Within r²SCAN+rVV10, the polar Pca2₁ phase of Hf₀.₅Zr₀.₅O₂ with 3.12 cat.% Zn and compensating vacancies on 1.56% of O sites ((001) layer biaxially strained by 0%, one Zr₁₆Hf₁₅ZnO₆₃ quasirandom cell, no configurational averaging) is found to have a mean polar displacement of the anions from their fluorite sites of 0.271 Å.
Within r²SCAN+rVV10, polar orthorhombic (Pca21) HfO₂ with Sn on 6.25% of the cation sites ((001) layer biaxially strained by +2%, one Hf₃₀Sn₂O₆₄ quasirandom cell, no configurational averaging) is found to have a mean polar displacement of the anions from their fluorite sites of 0.248 Å.
Within r²SCAN+rVV10, Pca2₁ ZrO₂ with Sr on 3.12% and Ta on 6.25% of the cation sites (zero stress, one Zr₂₉Ta₂SrO₆₄ special quasirandom structure (SQS)) is found to have a mean polar displacement of the anions from their fluorite sites of 0.289 Å.